crystal & symmetry & case & theory & remark & result \\
\hline
cubic C & Fd-3m & Mg–H defect pair ($\mathrm{Mg_{C}}$–$\mathrm{H_{i}}$), charge +1, spin 1, about C3v symmetry, nucleus: C with 3 C at 1.47 to 1.53 Å and 1 Mg at 1.83 Å, with the most spin, mean of 3 alike & r²SCAN on HSE06 geometries & in a test radical the isotropic part was over 25% off the all-electron value & A$_{iso}$(¹³C) 34.4 MHz; dipolar part of the ¹³C hyperfine interaction, (A∥ − A$_{iso}$)/2 24.3 MHz \\
4H-SiC & - & Sc–Ti defect pair ($\mathrm{Sc_{Si}}$–$\mathrm{Ti_{Si}}$), 4H polytype, charge 0, spin 1/2, on the quasi-cubic site of Si and the quasi-cubic site of Si, about C1 symmetry, nucleus: C with 4 Si at 1.87 to 1.90 Å, 2.8 Å from the atom with the most spin, the higher in isotropic coupling's size of 2 such & HSE06 & - & A$_{iso}$(¹³C) 15.8 MHz; dipolar part of the ¹³C hyperfine interaction, (A∥ − A$_{iso}$)/2 7.97 MHz; site spin magnetisation (Voronoi-cell integration) 0.071 electrons; s-projected spin magnetization within the atom's PAW sphere 0.004 electrons; N$_{p}$↑ − N$_{p}$↓ in the atom's PAW sphere 0.042 electrons \\